The band of the bend of SiH bonded to three Si (mixed with the rock of BH2 bonded to Si; 7 modes per cell) at the reacting site after the step BH3(g) → BH2* + H* (at two bonded surface atoms (bare Si and bare Si)) on Si(110) slab with H atoms on the remaining surface sites (1.3 nm² surface cell) was studied in r²SCAN+rVV10 (remark: the product may have lower forms), where its harmonic frequency ω of the band's lowest-frequency mode equals 605 cm⁻¹ and its harmonic vibrational frequency of the band's highest mode equals 648 cm⁻¹.
The band of the Mg-O stretch of OH bonded to three Mg (2 modes per cell) at the reacting site after the step O-H* + MoO2Cl2 → O-MoO2Cl* + HCl on hydroxylated MgO(111), with 13.1 bridging OH per nm² (0.9 nm² cell) was studied in r²SCAN+rVV10 (remark: such values missed their lab check in r2SCAN+rVV10; the product may have lower forms; less sure, as it couples to atoms that were held), where its harmonic frequency ω of the band's lowest-frequency mode equals 478 cm⁻¹ and its harmonic vibrational frequency of the band's highest mode equals 482 cm⁻¹.
Within r²SCAN+rVV10, the band of the bend of OH bonded to Hf (mixed with the torsion of OH bonded to Hf; 2 modes per cell) at the reacting site before the step Mo(CO)6 → Mo(CO)5* + CO on hydroxylated m-HfO2(-111) with 2.3 terminal and 2.3 bridging OH groups per nm² (1.3 nm² surface cell) (remark: such values missed their lab check in r2SCAN+rVV10; less sure, as it couples to atoms that were held) is found to have a harmonic frequency ω of the band's lowest-frequency mode of 688 cm⁻¹ and a harmonic vibrational frequency of the band's highest mode of 712 cm⁻¹.
Within r²SCAN+rVV10, the band of the bend of OH bonded to Si (mixed with the motion of the slab's own bonds; Si-O stretch of OH bonded to Si; 2 modes per cell) at the reacting site before the step O-H* + Ru(EtCp)(dmpd) → O-Ru(EtCp)* + Hdmpd (dmpd = 2,4-dimethylpentadienyl) on α-cristobalite SiO2(101) with a single-silanol density of 4.9 nm⁻² (1.6 nm² surface cell) (remark: such values missed their lab check in r2SCAN+rVV10) is found to have a harmonic frequency ω of the band's lowest-frequency mode of 957 cm⁻¹ and a harmonic vibrational frequency of the band's highest mode of 983 cm⁻¹.
The band of the rock of NH2 bonded to Si (4 modes per cell) at the reacting site before the step N-H* + SiMe3(NMe2) → N-SiMe2(NMe2)* + CH4 on β-Si3N4(0001) with 6.0 NH2 and 6.0 NH per nm² (1.5 nm² cell) was studied in r²SCAN+rVV10 (remark: such values missed their lab check in r2SCAN+rVV10), where its harmonic frequency ω of the band's lowest-frequency mode equals 854 cm⁻¹, its harmonic vibrational frequency of the band's highest mode equals 895 cm⁻¹, its harmonic wavenumber ν̃ probed by a surface-normal electric field equals 881 cm⁻¹ and its harmonic wavenumber for an electric field parallel to the surface equals 872 cm⁻¹.
The band of the Ge-H stretch of GeH bonded to three Ge (2 modes per cell) at the reacting site before the step Ge-H* + HfCl4 → Ge-HfCl3* + HCl on Ge(100)-(2×1)-H phase with all dimers doubly occupied as H–Ge–Ge–H (1.3 nm² surface cell) was studied in r²SCAN+rVV10, where its harmonic frequency ω of the band's lowest-frequency mode equals 2053 cm⁻¹, its harmonic vibrational frequency of the band's highest mode equals 2060 cm⁻¹, its harmonic wavenumber ν̃ probed by a surface-normal electric field equals 2060 cm⁻¹ and its harmonic wavenumber for an electric field parallel to the surface equals 2053 cm⁻¹.
The band of the wag of NH2 bonded to Ga (mixed with the rock of NH2 bonded to Ga; 6 modes per cell) on GaN(10-10) slab with a single H adsorbed on every top-layer N and a single NH2 on every top-layer Ga (1.0 nm² surface cell) was studied in r²SCAN+rVV10, where its harmonic frequency ω of the band's lowest-frequency mode equals 689 cm⁻¹ and its harmonic vibrational frequency of the band's highest mode equals 707 cm⁻¹.
Within r²SCAN+rVV10, the band of the bend of OH bonded to two Al (the 2nd highest in wavenumber of 3 such; 2 modes per cell) at the reacting site before the step O-H* + MoCl5 → O-MoCl4* + HCl on hydroxylated α-Al2O3(0001) surface with 15.3 bridging OH groups per nm² (1.4 nm² surface cell) (remark: such values missed their lab check in r2SCAN+rVV10; less sure, as it couples to atoms that were held) is found to have a harmonic frequency ω of the band's lowest-frequency mode of 802 cm⁻¹ and a harmonic vibrational frequency of the band's highest mode of 814 cm⁻¹.
The band of the antisymmetric deformation of CH3 bonded to N (the lower in wavenumber of 2 such; 2 modes per cell) at the reacting site after the step Hf(NMe2)4 → Hf(NMe2)3* + NMe2* on Ru(0001) with no preadsorbed species (1.0 nm² surface cell) was studied in r²SCAN+rVV10 (remark: such values missed their lab check in r2SCAN+rVV10; the product may have lower forms), where its harmonic frequency ω of the band's lowest-frequency mode equals 1361 cm⁻¹ and its harmonic vibrational frequency of the band's highest mode equals 1395 cm⁻¹.
Within r²SCAN+rVV10, the band of the bend of OH bonded to Ga (mixed with the bend of OH bonded to two Ga; the 4th highest in wavenumber of 4 such; 2 modes per cell) on hydroxylated (010) surface of β-Ga2O3 with terminal and bridging OH densities of 5.8 and 5.8 nm⁻² respectively (1.4 nm² surface cell) (remark: such values missed their lab check in r2SCAN+rVV10; noisy force constants) is found to have a harmonic frequency ω of the band's lowest-frequency mode of 784 cm⁻¹ and a harmonic vibrational frequency of the band's highest mode of 792 cm⁻¹.
Within r²SCAN+rVV10, the band of the skeletal bend at NH bonded to three Ti (mixed with the antisymmetric Ti-N stretch of NH bonded to three Ti; Ti-N stretch of NH bonded to three Ti; 21 modes per cell) on TiN(111), with a full layer of NH in the places of the next N (0.9 nm² cell) (remark: such values missed their lab check in r2SCAN+rVV10; an idealized termination; less sure, as it couples to atoms that were held) is found to have a harmonic frequency ω of the band's lowest-frequency mode of 418 cm⁻¹ and a harmonic vibrational frequency of the band's highest mode of 514 cm⁻¹.
Within r²SCAN+rVV10, the band of the bend of NH bonded to three Al (10 modes per cell) on AlN(10-10) slab with a single H adsorbed on every top-layer N and a single OH on every top-layer Al (0.9 nm² surface cell) is found to have a harmonic frequency ω of the band's lowest-frequency mode of 934 cm⁻¹ and a harmonic vibrational frequency of the band's highest mode of 1027 cm⁻¹.
Within r²SCAN+rVV10, the band of the antisymmetric W-O stretch of O bonded to three W (the lower in wavenumber of 2 such; 8 modes per cell) on W(110), with half a layer of O in threefold hollows (2×1) (1.1 nm² surface cell) (remark: such values missed their lab check in r2SCAN+rVV10) is found to have a harmonic frequency ω of the band's lowest-frequency mode of 377 cm⁻¹ and a harmonic vibrational frequency of the band's highest mode of 391 cm⁻¹.
The band of the rock of SiH3 bonded to Si (mixed with the motion of the slab's own bonds; 4 modes per cell) at the reacting site after the step Si2H6(g) → SiH3* + SiH3* (at the two atoms of one dimer (bare Si and bare Si)) on Si0.5Ge0.5(001)-(2×1) with all other surface sites capped by H (2.5 nm² surface cell) was studied in r²SCAN+rVV10 (remark: the product may have lower forms), where its harmonic frequency ω of the band's lowest-frequency mode equals 511 cm⁻¹ and its harmonic vibrational frequency of the band's highest mode equals 530 cm⁻¹.